Computed values

Q: What does r2SCAN+rVV10 give for Na2PuGeSe4 in P2/m?
A: The sizes of spin moments (with spin-orbit coupling, Pu) is 4.01 μB.

Q: What does DFT (r2SCAN) give for NiIr2Pt in Pmm2?
A: The sizes of spin moments (with spin-orbit coupling, Ni) is 0.49 μB and the net spin moment (with spin-orbit coupling) is 0.67 μB per formula unit.